First-principles data

compound; symmetry; theory; d_min(Ni–first shell) [Å]; maximum first-shell bond length around nickel [Å]
Pt5NiGe2Si2; Cm; LDA; 2.417; 2.715
Pd2Ni2GeSi3; Pm; PBEsol; 2.354; 2.854
sarcopside-type Ni3P2O8; -; PBEsol; 1.989; 2.145
CoNi3Si4; Pm; PBE; 2.276; 2.723